Calculated properties

| formula | case | method | IAO charge on Sb [e] | mean q_IAO per F ligand [e] | hydroxide ligand IAO charge [e] | IAO charge on the oxo ligand [e] | highest IAO charge on any H atom [e] |
|---|---|---|---|---|---|---|---|
| [SbOF4(OH)]²⁻ in aqueous solution | octahedral, spin multiplicity 1 | ωB97M-V/SMD//B3LYP-D4 with no outer waters | 2.47 | -0.67 | -0.55 | -1.22 | 0.397 |